Calculated properties

Crystal & Symmetry & Theory & ΔE from this crystal to the lowest-energy alternative found by structure search (both optimized with a machine-learned interatomic potential) [meV per atom] \\
\hline
monoclinic Sb1 Se4 Te1 & P2/m & a learned potential & -12 \\